First-principles data

TaNaN₂ (110) (space group I-42d), film 3.8 angstroms in thickness
functional: PET-MAD-S 1.6 (machine-learned potential)
surface energy: 1.9 J/m2

AlMo₄Nb₅ (space group P4/mmm)
functional: MACE-MPA-0 (machine-learned potential)
volume: 17 Å³/atom

BeZn4Se3Te2 (space group Imm2), Li substituting for Zn (site 2 of 4), 1 in 12
functional: r2SCAN+D3(BJ)
substitution energy: -0.3 eV

LuLiSTe (11-20) (space group P3m1), film 12.2 angstroms in thickness
functional: PBEsol
surface energy: 0.6 J/m2

KH₄F₅ (space group I4₁/a), selenium replacing fluorine (SeF) (3-fold site), 1/20 substitution
functional: LDA
remark: doubtful: the result may have an error that comes from the set-up or the analysis
largest spin moment on one atom: 0.098 μB

FeRhPdZn (space group F-43m), neutral Zn-on-Pd antisite, 32-atom cell, from the pure elements
functional: PET-OMat-S (machine-learned potential)
defect formation energy: 0.7 eV

Ni₈Co₃Fe (space group P-31m)
functional: HSE12s
computed band gap: 0.0 eV

Ga₅In₃Se₄S₄ (space group P1), antimony replacing sulfur (SbS) (site 2 of 4), 1/8 substitution
functional: HSE06+D3(BJ)
computed widest gap near the Fermi level: 0.751 eV
computed gap between filled and empty levels: 0.000 eV

Pd₂TeSe₆ (space group P-31m)
functional: HSE06
remark: doubtful: it includes the strain energy of another functional's geometry
energy of formation: -0.1 eV/atom

rutile VO₂ (100) (space group P4₂/mnm), film 6.8 angstroms in thickness
functional: r²SCAN
density of states within about 0.2 eV of the Fermi level: 0.364 states/eV per atom
spin polarisation near the Fermi level: 100 %
largest spin moment on one atom: 1.575 μB

NbTaHf₂Ge₂ (space group Immm), scandium replacing hafnium (ScHf), 1/10 substitution
functional: PBEsol
density of states within about 0.4 eV of the Fermi level: 0.528 states/eV per atom

1T-SnSe₂ (space group P-3m1), copper replacing tin (CuSn), 1/9 substitution
functional: DD-PBE0
net spin moment of the cell: 1 μB
largest spin moment on one atom: 0.187 μB

BiRuPb₂O₆ (001) (space group P2₁/c), film 16.6 angstroms in thickness
functional: HSE06
remark: not the ground state
ionization energy: 5.2 eV

B1 TaC, zirconium replacing tantalum (ZrTa), 1/27 substitution
functional: r²SCAN
lattice constant a: 4.470 Å
mean distance from the doped site to its 6 nearest neighbours: 2.281 Å
change in volume per atom: 0.543 %

AlBa₂ (010) (space group C2/m), film 6.8 angstroms in thickness
functional: PBEsol
surface energy: 0.4 J/m2

Sc₄GeO₈ (100) (space group C2/m), film 5.0 angstroms in thickness
functional: HSEsol
computed smallest direct gap: 4.514 eV

CuNi₃Ti₂ (space group P-3m1)
functional: r²SCAN
lattice constant a: 4.145 Å
lattice constant c: 4.995 Å
density: 7.492 g/cm³
mean distance to the nearest neighbour: 2.451 Å
shortest distance between two atoms: 2.428 Å

CaAu10Cu2 (space group P-1), neutral Cu vacancy, 26-atom cell, from the pure elements
functional: r2SCAN+D4
defect formation energy: 0.8 eV

PtLaAs (11-20) (space group P-6m2), film 8.7 angstroms in thickness
functional: r²SCAN
work function: 3.6 eV

In₃YLa₂Te₆ (010) (space group C2/m), film 20.0 angstroms in thickness
functional: HSE06
computed band gap: 0.8 eV

AlInPSb (space group P3m1), neutral antisite antimony on the indium sublattice (SbIn), 36 atoms per supercell
functional: PBEsol
density of states within about 0.4 eV of the Fermi level: 0.160 states/eV per atom

Sc₂O (11-20) (space group P-3m1), film 8.0 angstroms in thickness
functional: HSE06
remark: doubtful: it includes the strain energy of another functional's geometry
surface energy: 1.1 J/m2

RhFe₅Hf₆ (space group C2/m), zinc replacing iron (ZnFe) (site 2 of 3), 1/10 substitution
functional: vdW-DF-C09
density of states within about 0.4 eV of the Fermi level: 0.653 states/eV per atom
spin polarisation near the Fermi level: 22.42 %
net spin moment of the cell: 1.821 μB
largest spin moment on one atom: 0.382 μB

AuTiHfN (001) (space group Cmcm), film 4.3 angstroms in thickness
functional: r²SCAN
work function: 3.8 eV